First-principles data

CsLiSe (Cmcm) was studied in r2SCAN, where its formation energy equals -1.22 eV atom⁻¹.